DFT results

With r2SCAN, we obtain for an O vacancy holding one H (charge 0; as H on metal; the missing O was bonded to 1 In and 2 Zn; nearest metals Zn at 1.6 Å, In at 2.1 Å, In at 2.5 Å, Ga at 3.0 Å and Zn at 3.0 Å) in a-InGaZnO (In:Ga:Zn = 1:1:4) (remark: not checked against measurements; a learned potential made the glass; this form is never the stable one in HSE06) a standard deviation σ of the entire In, Ga and H hyperfine pattern in ESR of 730.6 mT, an rms width of the whole ESR spectrum from In, Ga and H hyperfine coupling with the dominant nucleus omitted of 3.1 mT and a spin-density participation ratio normalised to a cell of about 160 atoms of 0.027.
Calculations on Cd on Si's site in 4H-SiC [P63mc] (4H polytype, charge 0, spin 1, on the hexagonal site of Si, about Cs symmetry, nucleus: Si with 4 C at 1.86 to 1.89 Å, 1.86 Å from the atom with the most spin) with HSE06 yield a net unpaired spin inside the atomic Voronoi polyhedron of 0.009 electrons, a s-projected spin magnetization within the atom's PAW sphere of -0.002 electrons, a p-projected spin magnetization within the atom's PAW sphere of -0.003 electrons and an integrated d spin density inside the atomic PAW sphere of 0.009 electrons.
With BEEF-vdW on rev-vdW-DF2 geometries, we obtain for an ordered monolayer of the phosphonic acid C12H27O3P (R-PO(OH)2 → RPO3H* + H*, R = dodecyl, H* on a surface anion) on clean h-La$_{2}$O$_{3}$(0001) surface (4.99 molecules per square nanometre, with 2 in the computational cell) (remark: not checked against measurements; protons moved, so the layer isn't quite the equation's product; includes a rearrangement of the surface) a per-molecule reaction energy ΔE$_{r}$ (from the uncoated surface and gaseous reactant, ΔE$_{r}$ < 0 favorable) of -2.25 eV.
With HSE06 ΔSCF on r2SCAN+rVV10 geometries, we obtain for a surface As atom (bonded to 3 In, and to Si of the adsorbate; 0.3 Å below the adsorbate-free surface's top heavy atom) beside the adsorbed product of the step SiMe3(NMe2) → SiMe3* + NMe2* on InAs(110) (clean surface) (at a coverage of 0.64/nm²) (remark: its lab check passed, but had no case like this; its calibration, in a metal, may not carry over; the product may have lower forms) an As 3d5/2 core-level binding energy (CLBE, from the surface's pre-adsorption vacuum level, aligned to one measured peak) of 45.59 eV.
With rev-vdW-DF2//r2SCAN+rVV10, we obtain for the ligand transfer F* + GaCl3 → Cl* + GaFCl2, which hands Cl to a top Al atom (originally bonded to 5 F) on five-coordinate site of α-AlF$_{3}$(01-12) (lateral cell area of 1.92 nm²) (remark: not checked against measurements; the ligand ends on another atom) an energy of the separated products relative to the most strongly bound state found of 2.26 eV.
Calculations on Ca on Al's site next to a vacancy of Al in theta-Al2O3 [C2/m] (in the lowest form on its migration path) with PBEsol (remark: depends on the cell's size; a rival form or path lies close; not checked against measurements) yield a relaxation volume (charge state -4, electron reservoir at the VBM) of 11.9 Å³ and a defect relaxation volume in charge state -4 at E$_{F}$ = E$_{CBM}$ of -16.9 Å³.
With optB88-vdW//rev-vdW-DF2, we obtain for SiH$_{3}$Cl* → SiH$_{2}$Cl* + H* on the Si-terminated CoSi$_{2}$(111) surface with 1.3 iPr-amd/nm² preadsorbed (1.49 nm² cell, iPr-amd: N,N'-diisopropylacetamidinate) (remark: the same calculation in rev-vdW-DF2 missed its lab check on clean surfaces' barriers; DFT didn't follow the whole path) an activation energy from the adsorbed reactant of 0.74 eV and a reverse E$_{a}$ relative to isolated adsorbed products of 1.48 eV.
With rev-vdW-DF2, we obtain for atomic nitrogen incorporated interstitially just below the (111)-oriented Cu surface (N coverage 5.9 atoms/nm² (3 per cell), most weakly bound atom at its most stable site 2.15–4.3 Å below the surface, the rest staying adsorbed) (remark: this atom moved to a lower site on the surface, so it may no longer be the most weakly bound; a whole plane shifted sideways, so it may depend on the slab's size) a ν$_{min}$(N) (lowest of 3 modes, fixed host) of 378 1/cm, a N vibrational frequency (second highest of three modes, frozen lattice) of 454 1/cm and a N vibrational frequency (highest of three modes, frozen lattice) of 531 1/cm.